Computed values

Compound, System, Theory, Remark, Result
initially unpassivated molybdenum (211) surface with sulfur adsorbed to an areal density of 16.5 atoms/nm², simulation cell with a 0.97 nm² cross-section parallel to the surface, r2SCAN+rVV10, "a rebuilt layer, which a real surface needn't reach; r2SCAN+rVV10's magnetism here may be an artefact", "mean Bader charge before modification of surface Mo bonded to 1 S of the added atoms 0.08 e; ⟨q_Bader⟩ after modification, surface Mo coordinated by 1 added S 0.17 e; starting mean length of the surviving Mo–Mo back bonds at surface Mo to which 1 added S will be bonded 2.731 Å; mean d(Mo–Mo) of intact back bonds, post-modification, surface Mo with 1 added S 2.755 Å"
"β-Si₃N₄(101̄0) surface bearing 4.5 NH₂ and 4.5 NH per nm², with 0.8 HCl per nm² adsorbed", simulation cell with a 1.32 nm² cross-section parallel to the surface, r2SCAN+rVV10, -, "mean Bader charge before modification of surface N bonded to 1 H of the added atoms -1.57 e; ⟨q_Bader⟩ after modification, surface N coordinated by 1 added H -1.50 e"
"NH₂/NH₃-terminated GaN(0001) (3:1, one ligand on every top Ga) after HCl adsorption at 7.6 nm⁻²", simulation cell with a 1.05 nm² cross-section parallel to the surface, r2SCAN+rVV10, "a rebuilt layer, which a real surface needn't reach; the polar slab has an unscreened field", "⟨q_Bader⟩ before modification, lifted surface N bonded to 2 added H -1.31 e; post-modification mean Bader charge, lifted surface N bonded to 2 added H -1.11 e"
restructured a-SiO₂ with OH groups after adsorption of 0.7 HCl molecules per nm², simulation cell with a 1.45 nm² cross-section parallel to the surface, r2SCAN+rVV10, "a rebuilt layer, which a real surface needn't reach; one patch of a glass that a learned potential made", "mean Bader charge before modification of surface Si bonded to 1 Cl of the added atoms 3.35 e; ⟨q_Bader⟩ after modification, surface Si coordinated by 1 added Cl 3.29 e; starting mean length of the surviving Si–O back bonds at surface Si to which 1 added Cl will be bonded 1.655 Å; dbb(Si–O), mean over intact back bonds, after modification, surface Si bonded to 1 added Cl 1.631 Å"
"4H-SiC(112̄0), clean before adsorbing 29.8 O nm⁻²", simulation cell with a 1.07 nm² cross-section parallel to the surface, r2SCAN+rVV10, "a rebuilt layer, which a real surface needn't reach", "mean Bader charge before modification of surface Si bonded to 1 O of the added atoms 2.89 e; ⟨q_Bader⟩ after modification, surface Si coordinated by 1 added O 2.93 e; starting mean length of the surviving Si–C back bonds at surface Si to which 1 added O will be bonded 1.888 Å; dbb(Si–C), mean over intact back bonds, after modification, surface Si bonded to 1 added O 1.938 Å"
"diamond(100)-(2×1), with one H on each dimer atom, after adsorbing 2.0 O per nm²", simulation cell with a 1.01 nm² cross-section parallel to the surface, r2SCAN+rVV10, "a rebuilt layer, which a real surface needn't reach", "mean Bader charge before modification of surface C bonded to 1 O of the added atoms 0.01 e; ⟨q_Bader⟩ after modification, surface C coordinated by 1 added O 0.51 e; starting mean length of the surviving C–C back bonds at surface C to which 1 added O will be bonded 1.550 Å; mean d(C–C) of intact back bonds, post-modification, surface C with 1 added O 1.550 Å"
initially unpassivated tungsten (110) surface with nitrogen adsorbed to an areal density of 14.2 atoms/nm², simulation cell with a 0.85 nm² cross-section parallel to the surface, r2SCAN+rVV10, "a rebuilt layer, which a real surface needn't reach", "mean Bader charge before modification of surface W bonded to 3 N of the added atoms -0.07 e; ⟨q_Bader⟩ after modification, surface W coordinated by 3 added N 1.13 e; starting mean length of the surviving W–W back bonds at surface W to which 3 added N will be bonded 2.716 Å; mean d(W–W) of intact back bonds, post-modification, surface W with 3 added N 2.870 Å"
"initially bare anatase TiO2(001), after adsorbing 10.9 HCl per nm²", 1.28 nm² cell, r2SCAN+rVV10, "a rebuilt layer, which a real surface needn't reach; the starting surface has a lower form", "mean Bader charge before modification of surface Ti bonded to 1 Cl of the added atoms 2.30 e; ⟨q_Bader⟩ after modification, surface Ti coordinated by 1 added Cl 2.31 e; starting mean length of the surviving Ti–O back bonds at surface Ti to which 1 added Cl will be bonded 1.944 Å; dbb(Ti–O), mean over intact back bonds, after modification, surface Ti bonded to 1 added Cl 1.921 Å"
"initially bare GaAs(110), after adsorbing 17.7 F per nm²", 1.35 nm² cell, r2SCAN+rVV10, "a rebuilt layer, which a real surface needn't reach", "⟨q_Bader⟩ before modification, lifted surface Ga bonded to 6 added F 0.68 e; post-modification mean Bader charge, lifted surface Ga bonded to 6 added F 2.21 e"
"rearranged form of fluorinated α-Al2O3(1-102), with terminal F and bridging F, after adsorbing 6.6 HF per nm²", simulation cell with a 1.22 nm² cross-section parallel to the surface, r2SCAN+rVV10, "a rebuilt layer, which a real surface needn't reach", "⟨q_Bader⟩ before modification, lifted surface F bonded to 1 added H -0.89 e; post-modification mean Bader charge, lifted surface F bonded to 1 added H -0.81 e; mean intact F–Al back-bond length prior to modification for a raised surface F atom that binds 1 added H 1.843 Å; average length of the intact F–Al back bonds after surface modification (lifted surface F bonded to 1 added H) 1.786 Å"
"initially bare NiSi(010), in the setting Pnma, whose b is the shortest axis, after adsorbing 7.1 S per nm²", 1.13 nm² cell, r2SCAN+rVV10, "a rebuilt layer, which a real surface needn't reach; the starting surface has a lower form", "mean Bader charge before modification of surface Si bonded to 2 S of the added atoms 0.29 e; ⟨q_Bader⟩ after modification, surface Si coordinated by 2 added S 1.34 e; mean bond distance ⟨r⟩ before surface treatment for the surviving backbonds to Ni and Si of a surface Si atom to which the treatment attaches 2 S 2.374 Å; mean back-bond length after the modification step for surface silicon bearing 2 added S (intact bonds to nickel and silicon only) 2.413 Å"
bare m-ZrO₂(001) + 11.2 HF(ads)/nm² in a rearranged geometry, simulation cell with a 1.07 nm² cross-section parallel to the surface, r2SCAN+rVV10, "a rebuilt layer, which a real surface needn't reach", "mean Bader charge before modification of surface O bonded to 1 H of the added atoms -1.23 e; ⟨q_Bader⟩ after modification, surface O coordinated by 1 added H -1.24 e; starting mean length of the surviving O–Zr back bonds at surface O to which 1 added H will be bonded 1.967 Å; dbb(O–Zr), mean over intact back bonds, after modification, surface O bonded to 1 added H 2.089 Å"
"initially bare ZrN(100), after replacing 9.5 N per nm² by 2 O each", 0.84 nm² cell, r2SCAN+rVV10, "a rebuilt layer, which a real surface needn't reach; the slab may be too thin", "mean Bader charge before modification of surface Zr bonded to 1 O of the added atoms 1.92 e; ⟨q_Bader⟩ after modification, surface Zr coordinated by 1 added O 2.03 e; starting mean length of the surviving Zr–N back bonds at surface Zr to which 1 added O will be bonded 2.289 Å; dbb(Zr–N), mean over intact back bonds, after modification, surface Zr bonded to 1 added O 2.287 Å"
"InP (110) surface, bare before adsorption, with 10.9 × 10¹⁴ Br atoms/cm² adsorbed", simulation cell with a 1.47 nm² cross-section parallel to the surface, r2SCAN+rVV10, "a rebuilt layer, which a real surface needn't reach", "mean Bader charge before modification of surface In bonded to 1 Br of the added atoms 0.94 e; ⟨q_Bader⟩ after modification, surface In coordinated by 1 added Br 1.09 e; starting mean length of the surviving In–P back bonds at surface In to which 1 added Br will be bonded 2.565 Å; dbb(In–P), mean over intact back bonds, after modification, surface In bonded to 1 added Br 2.585 Å"
Si(111) with a full top-site H termination (one H per top Si atom) after adsorbing 5.2 HF per nm², simulation cell with a 1.15 nm² cross-section parallel to the surface, r2SCAN+rVV10, "a rebuilt layer, which a real surface needn't reach", "⟨q_Bader⟩ before modification, lifted surface Si bonded to 3 added F -0.01 e; post-modification mean Bader charge, lifted surface Si bonded to 3 added F 2.13 e; mean length before the modification step of the back bonds to silicon that remain intact, at a lifted surface silicon atom bonded to 3 of the added fluorine atoms 2.346 Å; mean Si–Si back-bond length after modification (intact bonds, lifted surface Si bound to 3 added F) 2.334 Å"
clean SrO-terminated tetragonal SrTiO₃(001) surface after substitution of 9.9 O nm⁻² by 2 F each, simulation cell with a 1.21 nm² cross-section parallel to the surface, r2SCAN+rVV10, "a rebuilt layer, which a real surface needn't reach", "⟨q_Bader⟩ before modification, lifted surface Sr bonded to 6 added F 1.61 e; post-modification mean Bader charge, lifted surface Sr bonded to 6 added F 1.73 e"
initially unpassivated gold (111) surface with fluorine adsorbed to an areal density of 4.6 atoms/nm², simulation cell with a 0.87 nm² cross-section parallel to the surface, r2SCAN+rVV10, -, "mean Bader charge before modification of surface Au bonded to 1 F of the added atoms -0.03 e; ⟨q_Bader⟩ after modification, surface Au coordinated by 1 added F 0.17 e; starting mean length of the surviving Au–Au back bonds at surface Au to which 1 added F will be bonded 2.907 Å; mean d(Au–Au) of intact back bonds, post-modification, surface Au with 1 added F 2.897 Å"
fluorinated MgO(111) with 13.1 bridging F per nm² and 4.4 adsorbed HF per nm², simulation cell with a 0.92 nm² cross-section parallel to the surface, r2SCAN+rVV10, "a rebuilt layer, which a real surface needn't reach", "⟨q_Bader⟩ before modification, lifted surface Mg bonded to 1 added F 1.76 e; post-modification mean Bader charge, lifted surface Mg bonded to 1 added F 1.79 e; mean length of the intact back bonds to F, O before the modification (lifted surface Mg bonded to 1 F of the added atoms) 1.998 Å; mean length of the intact back bonds to F, O after the modification (lifted surface Mg bonded to 1 F of the added atoms) 1.998 Å"
clean rutile SnO₂(110) surface with 9.3 H nm⁻² adsorbed, simulation cell with a 1.29 nm² cross-section parallel to the surface, r2SCAN+rVV10, "a rebuilt layer, which a real surface needn't reach; sensitive to the slab's thickness", "mean Bader charge before modification of surface O bonded to 1 H of the added atoms -1.25 e; ⟨q_Bader⟩ after modification, surface O coordinated by 1 added H -1.27 e; starting mean length of the surviving O–Sn back bonds at surface O to which 1 added H will be bonded 2.019 Å; dbb(O–Sn), mean over intact back bonds, after modification, surface O bonded to 1 added H 2.133 Å"
pristine CoSi₂(111) slab with Si-Co-Si trilayer termination after S adsorption at 12.8 per nm², simulation cell with a 1.10 nm² cross-section parallel to the surface, r2SCAN+rVV10, "a rebuilt layer, which a real surface needn't reach", "mean Bader charge before modification of surface Co bonded to 2 S of the added atoms -1.02 e; ⟨q_Bader⟩ after modification, surface Co coordinated by 2 added S -0.52 e; starting mean length of the surviving Co–Si back bonds at surface Co to which 2 added S will be bonded 2.293 Å; dbb(Co–Si), mean over intact back bonds, after modification, surface Co bonded to 2 added S 2.317 Å"
"Cl-terminated Ge(100)-(2×1), one Cl per dimer atom, after substituting F for 0.8 Cl per nm²", simulation cell with a 1.28 nm² cross-section parallel to the surface, r2SCAN+rVV10, -, "mean Bader charge before modification of surface Ge bonded to 1 F of the added atoms 0.52 e; ⟨q_Bader⟩ after modification, surface Ge coordinated by 1 added F 0.72 e; starting mean length of the surviving Ge–Ge back bonds at surface Ge to which 1 added F will be bonded 2.473 Å; mean d(Ge–Ge) of intact back bonds, post-modification, surface Ge with 1 added F 2.472 Å"
reconstructed clean C54-TiSi₂(001) after adsorption of 7.7 O per nm², simulation cell with a 1.57 nm² cross-section parallel to the surface, r2SCAN+rVV10, "a rebuilt layer, which a real surface needn't reach", "mean Bader charge before modification of surface Ti bonded to 1 O of the added atoms 1.25 e; ⟨q_Bader⟩ after modification, surface Ti coordinated by 1 added O 1.39 e; mean bond distance ⟨r⟩ before surface treatment for the surviving backbonds to Si and Ti of a surface Ti atom to which the treatment attaches 1 O 2.653 Å; mean back-bond length after the modification step for surface titanium bearing 1 added O (intact bonds to silicon and titanium only) 2.692 Å"